Calculated properties

| compound | space group | case | functional | γ_surf [J/m^2] |
|---|---|---|---|---|
| ordered Mg0.25Zn0.75O | Pm-3m | (110) surface | r2SCAN | 1.43 |
| Be2GaAl5Si2N10 | P21 | (10-1) surface | r2SCAN | 2.14 |